| compound | system | functional | remark | Hf-Si distance [Å] | shortest Hf-N distance (center to ligand) [Å] | longest Hf-N distance (center to ligand) [Å] | smallest N-Hf-N angle [degrees] | largest N-Hf-N angle [degrees] | smallest N-Hf-Si angle [degrees] |
|---|---|---|---|---|---|---|---|---|---|
| gaseous Hf(SiH3)(NMe2)3⁻ | doublet, anion of: tris(dimethylamido)(silyl)hafnium | ωB97X-D3(BJ) | the ion is at best metastable | 2.714 | 2.078 | 2.100 | 105 | 109 | 95 |